Calculated properties

## CSi6Sn (No. 160)
PBE results
unit-cell edge length a: 7.530 Å
length of lattice vector c: 9.344 Å
volumetric mass density: 3.249 g/cm3
mean nearest-neighbour distance: 2.180 Å
shortest interatomic distance d_min: 2.027 Å

## Ga2InP3 (No. 119), Si_Ga defect, 1 of 10 replaced
PBE results
remark: doubtful: it includes the strain energy of another functional's geometry
substitution energy: 1.4 eV

## Ag2GaTe4V (No. 82)
LDA results
unit-cell edge length a: 6.150 Å
length of lattice vector c: 12.12 Å

## boron nitride (BN) (No. 187), freestanding sheet, 4 ML
rev-vdW-DF2 results
remark: doubtful
ionization energy: 6.0 eV

## silica (SiO2) (No. 182), Bi_Si defect, 1 of 12 replaced
PBE results
substitution energy: 7.1 eV

## ScIn2Al3N6 (P3m1), neutral O interstitial, 36-atom cell
HSEsol results
computed largest spacing between adjacent energy levels near the Fermi level: 1.968 eV
computed E_LUMO − E_HOMO: 1.968 eV

## Na5NiSO2 (P4/mmm), neutral N interstitial, 36-atom cell, from the pure elements
PBEsol results
ΔE_f: 1.9 eV

## InPPt5 (No. 123), Zn_In defect, 1 of 4 replaced
PBEsol results
unit-cell edge length a: 3.928 Å
length of lattice vector c: 6.962 Å
average nearest-neighbor distance at the 12-coordinate dopant site: 2.792 Å
relative change in volume per atom: -1.230 %

## As5In6P (No. 156), neutral H_i defect, 36-atom supercell
PBEsol results
max. displacement of host atoms: 0.475 Å

## RuB2 (Pmmn), (100) surface, 8.5 Å film
r2SCAN results
mean nearest-neighbour distance: 1.884 Å
distance between the top and bottom atomic planes of the slab: 6.996 Å
shortest interatomic distance d_min: 1.707 Å

## Cd3F8Sr (No. 221)
PBEsol results
ε(0): 8

## Pt2Mo-type Ni2V (No. 71)
r2SCAN+rVV10 results
DOS near E_F (about ±0.2 eV): 0.811 states/eV per atom
average Fermi velocity: 3.652 10⁵ m/s

## berndtite (tin disulfide) (No. 164)
LDA results
remark: doubtful: it includes the strain energy of another functional's geometry
heat of formation: -0.5 eV per atom
expt.: formation enthalpy = -153.6 kJ/mol (hexagonal, 298.15 K)

## Ti2SiGe (C2/m), As substituting for Si, 20% As
optB86b-vdW results
DOS near E_F (about ±0.4 eV): 0.610 states/eV per atom

## scheelite-type zirconium silicate, neutral Va_Zr defect, 24-atom supercell
PBEsol results
total magnetic moment per cell: 4 μB
largest atomic spin magnetic moment: 0.475 μB

## B2CSe (No. 160), freestanding sheet, 2 ML
PBE results
electron effective mass m*: 1.15 m₀

## MgLu (P-6m2)
PBE results
remark: doubtful
DOS near E_F (about ±0.2 eV): 1.177 states/eV per atom

## FeNi6Pt (No. 225), Co_Fe defect, 1 of 4 replaced
r2SCAN results
DOS near E_F (about ±0.4 eV): 0.799 states/eV per atom
spin polarization near the Fermi level: -61.08 %
total magnetic moment per cell: 29.55 μB
largest atomic spin magnetic moment: 3.251 μB

## Ga2TiZn (No. 123), neutral Va_Ti defect, supercell size: 32 atoms, reference: pure elements
PET-OMAD-S (machine-learned potential) results
ΔE_f: 1.7 eV

## AlB2-type zirconium diboride
PBEsol results
heat of formation: -1.1 eV per atom
expt.: formation enthalpy = -73.8 kcal/mol (298 K)

## hcp Mg (P63/mmc), (10-10) surface, 5.5 Å film
PBE+D3(BJ) results
DOS near E_F (about ±0.2 eV): 0.515 states/eV per atom

## CuAu-ordered In0.5Ga0.5P, S_P defect, 1 of 16 replaced
PBEsol results
substitution energy: 0.3 eV

## CuO2Sr(001) (No. 63), film thickness 7.8 Å
PBE+D3(BJ) results
surface energy: 1.0 J/m^2

## TiNbS4 (Cmmm)
PBEsol results
unit-cell edge length a: 8.309 Å
unit-cell edge length b: 8.424 Å
length of lattice vector c: 3.317 Å
volumetric mass density: 3.848 g/cm3
mean nearest-neighbour distance: 2.378 Å
shortest interatomic distance d_min: 2.351 Å